Ca2NiSi (R3m) by r2SCAN+rVV10 => exfoliation energy 52.6 meV Å⁻², layer exfoliation energy (ΔE_exf) 181 meV atom⁻¹, single-layer work function Φ 2.99 eV, overall nucleus-to-nucleus thickness of the 2D sheet 3.59 Å, layer strain upon isolation from the bulk 2.0 %
NiAl2Se4 (R-3m) by r2SCAN+rVV10 => exfoliation energy 15.4 meV Å⁻², layer exfoliation energy (ΔE_exf) 27 meV atom⁻¹, ionisation energy of the monolayer 4.79 eV, χ (monolayer) 3.54 eV
NbTe2 (Fmm2) by r2SCAN+rVV10 => exfoliation energy 20.5 meV Å⁻², layer exfoliation energy (ΔE_exf) 81 meV atom⁻¹, exfoliation energy from a more stable stacking 22.4 meV Å⁻²
PuSe2Br2 (P-1) by r2SCAN+rVV10 => exfoliation energy 13.9 meV Å⁻², layer exfoliation energy (ΔE_exf) 65 meV atom⁻¹, ionisation energy of the monolayer 6.19 eV
Y3ZnC3 (Pmma) by r2SCAN+rVV10 => exfoliation energy 226.3 meV Å⁻², layer exfoliation energy (ΔE_exf) 404 meV atom⁻¹, monolayer density of states at the Fermi level 0.46 per eV per atom, single-layer work function Φ 4.73 eV, M_tot (monolayer) 0.80 μB per formula unit
PtVS4 (P1) by r2SCAN+rVV10 => exfoliation energy 20.6 meV Å⁻², layer exfoliation energy (ΔE_exf) 68 meV atom⁻¹, exfoliation energy from a more stable stacking 21.1 meV Å⁻²
KAg2MnBr8 (P-1) by r2SCAN+U+rVV10 => exfoliation energy 14.6 meV Å⁻², layer exfoliation energy (ΔE_exf) 72 meV atom⁻¹, ionisation energy of the monolayer 6.74 eV, χ (monolayer) 6.63 eV
HgAs2 (C2/m) by r2SCAN+rVV10 => exfoliation energy 32.1 meV Å⁻², layer exfoliation energy (ΔE_exf) 223 meV atom⁻¹, ionisation energy of the monolayer 4.93 eV
BaCaNi2Si2 (P4mm) by r2SCAN+rVV10 => exfoliation energy 47.7 meV Å⁻², layer exfoliation energy (ΔE_exf) 126 meV atom⁻¹, monolayer density of states at the Fermi level 0.73 per eV per atom, single-layer work function Φ 2.57 eV, overall nucleus-to-nucleus thickness of the 2D sheet 5.03 Å
CdHfCl6 (P-31c) by r2SCAN+rVV10 => exfoliation energy 11.1 meV Å⁻², layer exfoliation energy (ΔE_exf) 50 meV atom⁻¹, ionisation energy of the monolayer 8.34 eV
AuAsTe (Pca21) by r2SCAN+rVV10 => exfoliation energy 25.3 meV Å⁻², layer exfoliation energy (ΔE_exf) 158 meV atom⁻¹, ionisation energy of the monolayer 5.15 eV
CaMn(HAsO4)2·2H2O (P-1) by r2SCAN+U+rVV10 => exfoliation energy 49.4 meV Å⁻², layer exfoliation energy (ΔE_exf) 71 meV atom⁻¹, interlayer binding energy without relaxation of the isolated layer 69.2 meV Å⁻², ionisation energy of the monolayer 5.48 eV
GePS (Pnna) by r2SCAN+rVV10 => exfoliation energy 17.7 meV Å⁻², layer exfoliation energy (ΔE_exf) 70 meV atom⁻¹, ionisation energy of the monolayer 6.31 eV, χ (monolayer) 3.95 eV, overall nucleus-to-nucleus thickness of the 2D sheet 3.15 Å
VF4 (Pmna) by r2SCAN+U+rVV10 => exfoliation energy 12.8 meV Å⁻², layer exfoliation energy (ΔE_exf) 32 meV atom⁻¹, exfoliation energy from a more stable stacking 14.3 meV Å⁻², ionisation energy of the monolayer 8.91 eV
TlAg2RuBr8 (P2/m) by r2SCAN+rVV10 => exfoliation energy 14.2 meV Å⁻², layer exfoliation energy (ΔE_exf) 65 meV atom⁻¹, single-layer work function Φ 5.93 eV, overall nucleus-to-nucleus thickness of the 2D sheet 3.13 Å, layer-to-layer distance in the crystal 5.96 Å
NiGeTe4 (P2/m) by r2SCAN+rVV10 => exfoliation energy 24.5 meV Å⁻², layer exfoliation energy (ΔE_exf) 105 meV atom⁻¹, exfoliation energy from a more stable stacking 30.1 meV Å⁻², monolayer density of states at the Fermi level 0.59 per eV per atom, single-layer work function Φ 4.94 eV